[HSE06] 4H-SiC, fluorine replacing carbon, 4H polytype, charge +2, spin 1/2, on the quasi-cubic site of C, about Cs symmetry, nucleus: Si with 4 C at 1.88 to 1.92 Å, 2.9 Å from the atom with the most spin, mean of 2 alike (remark: this charge is never the stable one; the isotropic part lacks core polarization): principal ²⁹Si hyperfine value (smallest in size) = -15.6 MHz, principal ²⁹Si hyperfine value (middle in size) = -16.0 MHz, principal ²⁹Si hyperfine value (largest in size) = -18.1 MHz
[HSE06] Si, nitrogen–vacancy pair (V_Si–N_Si), charge 0, spin 1/2, about Cs symmetry, nucleus: Si with 4 Si at 2.36 Å, 3.8 Å from the atom with the most spin (remark: the isotropic part lacks core polarization): principal ²⁹Si hyperfine value (smallest in size) = -21.7 MHz, principal ²⁹Si hyperfine value (middle in size) = -22.6 MHz, principal ²⁹Si hyperfine value (largest in size) = -36.3 MHz